Within r2SCAN+SOC, Rh5Fe in P4/mmm (at 15 GPa) (remark: not the ground state) is found to have a net spin moment of 0.50 Bohr magnetons per atom. cubic Ca2YSbO6 in Fm-3m was studied in GW (G₀W₀@r2SCAN), where its calculated band gap equals 5.27 eV. orthorhombic CaPb2Te3 in Immm was studied in GLLB-SC, where its directionally averaged hole effective mass (harmonic mean) equals 0.205 m₀. Within PET-OMat-S (machine-learned potential), trigonal Cd2Hg4S3Se3 in P3m1 (under biaxial strain of +2.4% in the (0001) plane) is found to have a strain energy of 8.032 meV per atom and an average in-plane stress (tensile positive) of 1.834 GPa.